Simulation summary

PBEsol (partly with r2SCAN force constants) + T-matrix and Boltzmann transport gives the titanium interstitial in wurtzite AlN (defect charge +2, spin moment 2 μB, concentration 1·10²⁰ cm⁻³, neglecting scattering by free electrons and holes) (remark: the same calculation in r2SCAN missed its lab check on dopants that give free carriers; the defect's scattering is probably a little low; leaves out scattering by the defect's spin or reorientation) a mean phonon-defect scattering rate from the force-constant change alone (2 THz) of 0.61 ns⁻¹, a mean phonon-defect scattering rate from the force-constant change alone (3 THz) of 5.2 ns⁻¹, a mean phonon-defect scattering rate from the force-constant change alone (4 THz) of 43 ns⁻¹, a mean phonon-defect scattering rate from the force-constant change alone (6 THz) of 89 ns⁻¹, a mean phonon-defect scattering rate from the force-constant change alone (8 THz) of 160 ns⁻¹ and a mean phonon-defect scattering rate from the force-constant change alone (12 THz) of 210 ns⁻¹.

r2SCAN + T-matrix and Boltzmann transport gives a gadolinium substitutional on gallium in ZnInGaO4 (space group R3m, rhombohedral) (ordered host, 1×10²⁰ defects per cm³ in charge state 0) (remark: this method missed its lab check; the real, disordered material conducts heat much less well) a mean phonon-defect scattering rate from the force-constant change alone (0.5 THz) of 0.0056 ns⁻¹, a mean phonon-defect scattering rate from the force-constant change alone (1 THz) of 0.099 ns⁻¹, a mean phonon-defect scattering rate from the force-constant change alone (1.5 THz) of 0.66 ns⁻¹, a mean phonon-defect scattering rate from the force-constant change alone (2 THz) of 6.0 ns⁻¹, a mean phonon-defect scattering rate from the force-constant change alone (3 THz) of 40 ns⁻¹ and a mean phonon-defect scattering rate from the force-constant change alone (4 THz) of 39 ns⁻¹.

r2SCAN + T-matrix and Boltzmann transport gives the carbon interstitial in β-Si3N4 (space group P6_3/m, hexagonal) (q = -2, n_def = 1 × 10²⁰ cm⁻³, no scattering by free carriers) (remark: this method missed its lab check on dopants that give free carriers; the defect's scattering is probably a little low; this method makes the pure crystal's conductivity far too high) a mean phonon-defect scattering rate from the force-constant change alone (2 THz) of 2.5 ns⁻¹, a mean phonon-defect scattering rate from the force-constant change alone (3 THz) of 29 ns⁻¹, a mean phonon-defect scattering rate from the force-constant change alone (4 THz) of 51 ns⁻¹, a mean phonon-defect scattering rate from the force-constant change alone (6 THz) of 110 ns⁻¹, a mean phonon-defect scattering rate from the force-constant change alone (8 THz) of 130 ns⁻¹ and a mean phonon-defect scattering rate from the force-constant change alone (12 THz) of 140 ns⁻¹.

HSE06 (partly with r2SCAN force constants) + T-matrix and Boltzmann transport predicts that Fe on Si's site in 3C-SiC (space group F-43m) (charge +2, 2 unpaired electrons, no free-carrier scattering, 1e20 defects/cm³) (remark: the same calculation in r2SCAN missed its lab check on dopants that give free carriers; the defect's scattering is probably a little low; leaves out scattering by the defect's spin or reorientation; from a small supercell, whose images affect the defect strongly) has a mean phonon-defect scattering rate from the force-constant change alone (2 THz) of 0.16 ns⁻¹, a mean phonon-defect scattering rate from the force-constant change alone (3 THz) of 0.86 ns⁻¹, a mean phonon-defect scattering rate from the force-constant change alone (4 THz) of 2.8 ns⁻¹, a mean phonon-defect scattering rate from the force-constant change alone (6 THz) of 15 ns⁻¹, a mean phonon-defect scattering rate from the force-constant change alone (8 THz) of 85 ns⁻¹ and a mean phonon-defect scattering rate from the force-constant change alone (12 THz) of 67 ns⁻¹.